Calculated properties

Boltzmann equation in the hybrid HSE06 predicts that KNaLiAs (Pmn21) has a relative coherence contribution to the lattice thermal conductivity at 300 K (BTE, HSE06) of 17.53 %, a κph anisotropy ratio (max/min, 300 K, HSE06-BTE) of 1.60, a lowest directional lattice thermal conductivity at 300 K from the Boltzmann transport equation with HSE06 of 0.68 W/(m K), a mode-averaged relative phonon linewidth ⟨Γ/ω⟩ (HSE06 + BTE, 300 K) of 5.26 % and a HSE06 lattice thermal conductivity κ_lat at 300 K, averaged over x, y and z of 0.88 W/(m K).
Boltzmann equation in the hybrid HSE06 predicts that KYHf3CN4 (P6_3mc, #186) has a relative coherence contribution to the lattice thermal conductivity at 300 K (BTE, HSE06) of 1.24 %, a lattice thermal conductivity anisotropy κ_max/κ_min at 300 K (HSE06) of 6.3, a κL along the lowest-κL direction (HSE06, 300 K) of 3.38 W/(m K), a mean relative phonon linewidth at 300 K (HSE06) of 0.9 % and a direction-averaged lattice thermal conductivity κ_lat at 300 K from the HSE06 phonon BTE of 15.37 W/(m K).
Boltzmann equation in the hybrid HSE06 predicts that TiGeO4 (Cmmm, #65) has a relative coherence contribution to the lattice thermal conductivity at 300 K (BTE, HSE06) of 2.57 %, a κph anisotropy ratio (max/min, 300 K, HSE06-BTE) of 1.90, a lowest directional lattice thermal conductivity at 300 K from the Boltzmann transport equation with HSE06 of 14.15 W/(m K), a mean relative phonon linewidth at 300 K (HSE06) of 2.4 % and a HSE06 lattice thermal conductivity κ_lat at 300 K, averaged over x, y and z of 19.05 W/(m K).
Boltzmann equation in the hybrid HSE06 gives AlRhO3 (C2/m, #12) a relative coherence contribution to the lattice thermal conductivity at 300 K (BTE, HSE06) of 0.25 %, a κph anisotropy ratio (max/min, 300 K, HSE06-BTE) of 2.73, a lowest directional lattice thermal conductivity at 300 K from the Boltzmann transport equation with HSE06 of 39.71 W/(m K), a mode-averaged relative phonon linewidth ⟨Γ/ω⟩ (HSE06 + BTE, 300 K) of 0.39 % and a HSE06 lattice thermal conductivity κ_lat at 300 K, averaged over x, y and z of 68.4 W/(m K).
Boltzmann equation in the hybrid HSE06 gives TbCuS2 (P2_1/c, #14) a relative coherence contribution to the lattice thermal conductivity at 300 K (BTE, HSE06) of 13.00 %, a κph anisotropy ratio (max/min, 300 K, HSE06-BTE) of 1.26, a lowest directional lattice thermal conductivity at 300 K from the Boltzmann transport equation with HSE06 of 1.70 W/(m K), a mode-averaged relative phonon linewidth ⟨Γ/ω⟩ (HSE06 + BTE, 300 K) of 4.50 % and a HSE06 lattice thermal conductivity κ_lat at 300 K, averaged over x, y and z of 1.9 W/(m K).
Boltzmann equation in the hybrid HSE06 predicts that InGa5N6 (R3, #146) has a relative coherence contribution to the lattice thermal conductivity at 300 K (BTE, HSE06) of 0.13 %, a κph anisotropy ratio (max/min, 300 K, HSE06-BTE) of 1.06, a lowest directional lattice thermal conductivity at 300 K from the Boltzmann transport equation with HSE06 of 84.09 W/(m K), a mode-averaged relative phonon linewidth ⟨Γ/ω⟩ (HSE06 + BTE, 300 K) of 0.24 % and a HSE06 lattice thermal conductivity κ_lat at 300 K, averaged over x, y and z of 87.4 W/(m K).
Boltzmann equation in the hybrid HSE06 gives Lu2GeO5 (C2/c, #15) a relative coherence contribution to the lattice thermal conductivity at 300 K (BTE, HSE06) of 12.84 %, a κph anisotropy ratio (max/min, 300 K, HSE06-BTE) of 1.38, a lowest directional lattice thermal conductivity at 300 K from the Boltzmann transport equation with HSE06 of 2.67 W/(m K), a mode-averaged relative phonon linewidth ⟨Γ/ω⟩ (HSE06 + BTE, 300 K) of 2.22 % and a HSE06 lattice thermal conductivity κ_lat at 300 K, averaged over x, y and z of 3.15 W/(m K).
Boltzmann equation in the hybrid HSE06 predicts that Ba2Cu3O5 (Cmmm, #65) has a relative coherence contribution to the lattice thermal conductivity at 300 K (BTE, HSE06) of 8.40 % and a mean relative phonon linewidth at 300 K (HSE06) of 2.7 %.
Boltzmann equation in the hybrid HSE06 predicts that Ca3Ta2Nb4O12 (Pmm2) has a relative coherence contribution to the lattice thermal conductivity at 300 K (BTE, HSE06) of 1.36 %, a lattice thermal conductivity anisotropy κ_max/κ_min at 300 K (HSE06) of 3.4, a κL along the lowest-κL direction (HSE06, 300 K) of 8.64 W/(m K), a mean relative phonon linewidth at 300 K (HSE06) of 0.5 % and a direction-averaged lattice thermal conductivity κ_lat at 300 K from the HSE06 phonon BTE of 21.61 W/(m K).
Boltzmann equation in the hybrid HSE06 predicts that Sr2Mn2OSe2F2 (I4/mmm, #139) has a relative coherence contribution to the lattice thermal conductivity at 300 K (BTE, HSE06) of 14.16 % and a mean relative phonon linewidth at 300 K (HSE06) of 5.2 %.
Boltzmann equation in the hybrid HSE06 gives schafarzikite-type NiSb2O4 a relative coherence contribution to the lattice thermal conductivity at 300 K (BTE, HSE06) of 10.16 % and a mean relative phonon linewidth at 300 K (HSE06) of 2.2 %.
Boltzmann equation in the hybrid HSE06 predicts that Sc4Zr3O12 (P-1, #2) has a relative coherence contribution to the lattice thermal conductivity at 300 K (BTE, HSE06) of 28.76 %, a κph anisotropy ratio (max/min, 300 K, HSE06-BTE) of 1.29, a κL along the lowest-κL direction (HSE06, 300 K) of 3.10 W/(m K), a mode-averaged relative phonon linewidth ⟨Γ/ω⟩ (HSE06 + BTE, 300 K) of 3.54 % and a direction-averaged lattice thermal conductivity κ_lat at 300 K from the HSE06 phonon BTE of 3.45 W/(m K).
Boltzmann equation in the hybrid HSE06 predicts that Ga4SnO8 (C2/m, #12) has a relative coherence contribution to the lattice thermal conductivity at 300 K (BTE, HSE06) of 2.73 %, a κph anisotropy ratio (max/min, 300 K, HSE06-BTE) of 2.36, a lowest directional lattice thermal conductivity at 300 K from the Boltzmann transport equation with HSE06 of 8.26 W/(m K), a mode-averaged relative phonon linewidth ⟨Γ/ω⟩ (HSE06 + BTE, 300 K) of 1.42 % and a HSE06 lattice thermal conductivity κ_lat at 300 K, averaged over x, y and z of 13.17 W/(m K).
Boltzmann equation in the hybrid HSE06 predicts that SnGeSi4 (P2/m, #10) has a relative coherence contribution to the lattice thermal conductivity at 300 K (BTE, HSE06) of 1.28 %, a lattice thermal conductivity anisotropy κ_max/κ_min at 300 K (HSE06) of 3.4, a κL along the lowest-κL direction (HSE06, 300 K) of 7.96 W/(m K) and a mean relative phonon linewidth at 300 K (HSE06) of 0.5 %.
Boltzmann equation in the hybrid HSE06 predicts that NaTa3Ir3CuSnGeSb2 (R3m, #160) has a relative coherence contribution to the lattice thermal conductivity at 300 K (BTE, HSE06) of 1.08 %, a lattice thermal conductivity anisotropy κ_max/κ_min at 300 K (HSE06) of 3.5, a κL along the lowest-κL direction (HSE06, 300 K) of 2.97 W/(m K), a mean relative phonon linewidth at 300 K (HSE06) of 0.5 % and a direction-averaged lattice thermal conductivity κ_lat at 300 K from the HSE06 phonon BTE of 7.99 W/(m K).
Boltzmann equation in the hybrid HSE06 predicts that Be2SeS (P-4m2, #115) has a relative coherence contribution to the lattice thermal conductivity at 300 K (BTE, HSE06) of 0.08 %, a κph anisotropy ratio (max/min, 300 K, HSE06-BTE) of 1.39, a lowest directional lattice thermal conductivity at 300 K from the Boltzmann transport equation with HSE06 of 66.79 W/(m K), a mode-averaged relative phonon linewidth ⟨Γ/ω⟩ (HSE06 + BTE, 300 K) of 0.24 %, a direction-averaged lattice thermal conductivity κ_lat at 300 K from the HSE06 phonon BTE of 84.21 W/(m K) and an average lattice thermal conductivity at 300 K for a grain size of 20 nm (HSE06) of 11.6 W/(m K).
Boltzmann equation in the hybrid HSE06 gives BaPbAl4O8 (P2_1, #4) a relative coherence contribution to the lattice thermal conductivity at 300 K (BTE, HSE06) of 36.00 %, a κph anisotropy ratio (max/min, 300 K, HSE06-BTE) of 1.28, a lowest directional lattice thermal conductivity at 300 K from the Boltzmann transport equation with HSE06 of 1.50 W/(m K), a mean relative phonon linewidth at 300 K (HSE06) of 3.3 % and a direction-averaged lattice thermal conductivity κ_lat at 300 K from the HSE06 phonon BTE of 1.67 W/(m K).
Boltzmann equation in the hybrid HSE06 gives AgAl3As2Se2 (P-4m2, #115) a relative coherence contribution to the lattice thermal conductivity at 300 K (BTE, HSE06) of 3.51 %, a κph anisotropy ratio (max/min, 300 K, HSE06-BTE) of 3.20, a lowest directional lattice thermal conductivity at 300 K from the Boltzmann transport equation with HSE06 of 1.29 W/(m K), a mode-averaged relative phonon linewidth ⟨Γ/ω⟩ (HSE06 + BTE, 300 K) of 2.21 %, a direction-averaged lattice thermal conductivity κ_lat at 300 K from the HSE06 phonon BTE of 3.18 W/(m K) and an average lattice thermal conductivity at 300 K for a grain size of 50 nm (HSE06) of 2 W/(m K).
Boltzmann equation in the hybrid HSE06 predicts that Pt2Ga2O7 (P2/m, #10) has a relative coherence contribution to the lattice thermal conductivity at 300 K (BTE, HSE06) of 5.06 %, a lattice thermal conductivity anisotropy κ_max/κ_min at 300 K (HSE06) of 4, a κL along the lowest-κL direction (HSE06, 300 K) of 5.34 W/(m K), a mean relative phonon linewidth at 300 K (HSE06) of 1.3 % and a direction-averaged lattice thermal conductivity κ_lat at 300 K from the HSE06 phonon BTE of 11.18 W/(m K).
Boltzmann equation in the hybrid HSE06 predicts that HfSnO4 (Pmmm, #47) has a relative coherence contribution to the lattice thermal conductivity at 300 K (BTE, HSE06) of 1.25 %, a κph anisotropy ratio (max/min, 300 K, HSE06-BTE) of 1.82, a lowest directional lattice thermal conductivity at 300 K from the Boltzmann transport equation with HSE06 of 21.49 W/(m K), a mode-averaged relative phonon linewidth ⟨Γ/ω⟩ (HSE06 + BTE, 300 K) of 1.06 %, a direction-averaged lattice thermal conductivity κ_lat at 300 K from the HSE06 phonon BTE of 28.33 W/(m K) and an average lattice thermal conductivity at 300 K for a grain size of 20 nm (HSE06) of 8.9 W/(m K).
Boltzmann equation in the hybrid HSE06 predicts that MnRh2O4 (P2/m) has a relative coherence contribution to the lattice thermal conductivity at 300 K (BTE, HSE06) of 2.89 % and a mode-averaged relative phonon linewidth ⟨Γ/ω⟩ (HSE06 + BTE, 300 K) of 2.05 %.
Boltzmann equation in the hybrid HSE06 predicts that MoGeAs (C2/m, #12) has a relative coherence contribution to the lattice thermal conductivity at 300 K (BTE, HSE06) of 1.51 % and a mode-averaged relative phonon linewidth ⟨Γ/ω⟩ (HSE06 + BTE, 300 K) of 0.52 %.
Boltzmann equation in the hybrid HSE06 gives Be2PN3 (Pnma) a relative coherence contribution to the lattice thermal conductivity at 300 K (BTE, HSE06) of 0.42 %, a κph anisotropy ratio (max/min, 300 K, HSE06-BTE) of 1.35, a lowest directional lattice thermal conductivity at 300 K from the Boltzmann transport equation with HSE06 of 81.39 W/(m K), a mode-averaged relative phonon linewidth ⟨Γ/ω⟩ (HSE06 + BTE, 300 K) of 0.26 %, a direction-averaged lattice thermal conductivity κ_lat at 300 K from the HSE06 phonon BTE of 99.22 W/(m K) and an average lattice thermal conductivity at 300 K for a grain size of 20 nm (HSE06) of 18.2 W/(m K).
Boltzmann equation in the hybrid HSE06 gives Ca5P8 (C2/m, #12) a relative coherence contribution to the lattice thermal conductivity at 300 K (BTE, HSE06) of 5.70 %, a κph anisotropy ratio (max/min, 300 K, HSE06-BTE) of 1.31, a lowest directional lattice thermal conductivity at 300 K from the Boltzmann transport equation with HSE06 of 4.07 W/(m K), a mean relative phonon linewidth at 300 K (HSE06) of 1.6 % and a HSE06 lattice thermal conductivity κ_lat at 300 K, averaged over x, y and z of 4.52 W/(m K).
Boltzmann equation in the hybrid HSE06 predicts that GaAl3N4 (P3m1) has a relative coherence contribution to the lattice thermal conductivity at 300 K (BTE, HSE06) of 0.00 %, a κph anisotropy ratio (max/min, 300 K, HSE06-BTE) of 2.25, a lowest directional lattice thermal conductivity at 300 K from the Boltzmann transport equation with HSE06 of 87.44 W/(m K), a mode-averaged relative phonon linewidth ⟨Γ/ω⟩ (HSE06 + BTE, 300 K) of 0.20 %, a direction-averaged lattice thermal conductivity κ_lat at 300 K from the HSE06 phonon BTE of 160.07 W/(m K) and an average lattice thermal conductivity at 300 K for a grain size of 20 nm (HSE06) of 20.8 W/(m K).
Boltzmann equation in the hybrid HSE06 predicts that ScSeS (P-1) has a relative coherence contribution to the lattice thermal conductivity at 300 K (BTE, HSE06) of 6.49 %, a κph anisotropy ratio (max/min, 300 K, HSE06-BTE) of 1.62, a lowest directional lattice thermal conductivity at 300 K from the Boltzmann transport equation with HSE06 of 1.96 W/(m K), a mode-averaged relative phonon linewidth ⟨Γ/ω⟩ (HSE06 + BTE, 300 K) of 2.75 % and a HSE06 lattice thermal conductivity κ_lat at 300 K, averaged over x, y and z of 2.7 W/(m K).
Boltzmann equation in the hybrid HSE06 gives ZnGaAlO4 (Imma, #74) a relative coherence contribution to the lattice thermal conductivity at 300 K (BTE, HSE06) of 1.92 %, a κph anisotropy ratio (max/min, 300 K, HSE06-BTE) of 1.06, a κL along the lowest-κL direction (HSE06, 300 K) of 23.0 W/(m K), a mode-averaged relative phonon linewidth ⟨Γ/ω⟩ (HSE06 + BTE, 300 K) of 1.25 % and a direction-averaged lattice thermal conductivity κ_lat at 300 K from the HSE06 phonon BTE of 23.69 W/(m K).
Boltzmann equation in the hybrid HSE06 predicts that B-type Y2O3 has a relative coherence contribution to the lattice thermal conductivity at 300 K (BTE, HSE06) of 13.28 %, a κph anisotropy ratio (max/min, 300 K, HSE06-BTE) of 1.34, a lowest directional lattice thermal conductivity at 300 K from the Boltzmann transport equation with HSE06 of 3.93 W/(m K), a mode-averaged relative phonon linewidth ⟨Γ/ω⟩ (HSE06 + BTE, 300 K) of 3.70 % and a HSE06 lattice thermal conductivity κ_lat at 300 K, averaged over x, y and z of 4.5 W/(m K). In the lab, Y2O3 (Ia-3) shows a thermal conductivity of 13.5 W/(m K) (approximate value).
Boltzmann equation in the hybrid HSE06 predicts that Sr3IrO6 (P21/c) has a relative coherence contribution to the lattice thermal conductivity at 300 K (BTE, HSE06) of 19.14 % and a mode-averaged relative phonon linewidth ⟨Γ/ω⟩ (HSE06 + BTE, 300 K) of 3.78 %.
Boltzmann equation in the hybrid HSE06 gives PtGeSe (Pca2_1, #29) a relative coherence contribution to the lattice thermal conductivity at 300 K (BTE, HSE06) of 0.38 %, a κph anisotropy ratio (max/min, 300 K, HSE06-BTE) of 1.32, a lowest directional lattice thermal conductivity at 300 K from the Boltzmann transport equation with HSE06 of 15.40 W/(m K), a mode-averaged relative phonon linewidth ⟨Γ/ω⟩ (HSE06 + BTE, 300 K) of 0.28 % and a HSE06 lattice thermal conductivity κ_lat at 300 K, averaged over x, y and z of 18.1 W/(m K).
Boltzmann equation in the hybrid HSE06 predicts that KNa5AlAs3 (P-1, #2) has a relative coherence contribution to the lattice thermal conductivity at 300 K (BTE, HSE06) of 46.13 %, a κph anisotropy ratio (max/min, 300 K, HSE06-BTE) of 1.37, a lowest directional lattice thermal conductivity at 300 K from the Boltzmann transport equation with HSE06 of 0.55 W/(m K), a mode-averaged relative phonon linewidth ⟨Γ/ω⟩ (HSE06 + BTE, 300 K) of 6.36 % and a HSE06 lattice thermal conductivity κ_lat at 300 K, averaged over x, y and z of 0.63 W/(m K).
Boltzmann equation in the hybrid HSE06 predicts that CsCuO (Pnma, #62) has a relative coherence contribution to the lattice thermal conductivity at 300 K (BTE, HSE06) of 16.63 %, a κph anisotropy ratio (max/min, 300 K, HSE06-BTE) of 3.59, a lowest directional lattice thermal conductivity at 300 K from the Boltzmann transport equation with HSE06 of 0.49 W/(m K), a mode-averaged relative phonon linewidth ⟨Γ/ω⟩ (HSE06 + BTE, 300 K) of 6.64 % and a HSE06 lattice thermal conductivity κ_lat at 300 K, averaged over x, y and z of 0.91 W/(m K).